## the reaction Ni(EtCp)2* → Ni(EtCp)* + (EtCp)* on Ni/Si-terminated NiSi(111) precovered with 3.9 I per nm², 1.54 nm² cell
harmonic transition-state theory on r2SCAN+rVV10//rev-vdW-DF2 results
remark: the same calculation in rev-vdW-DF2 missed its lab check on clean surfaces' barriers; the barrier may be too high, as the path starts above the reactants' lowest state; any barrier to entering the layer is left out; may be too fast, as any rise to the separated fragments isn't counted
log10 of the unblocked reaction probability per gas-surface encounter at 300 °C (no blocking by the layer): -5.0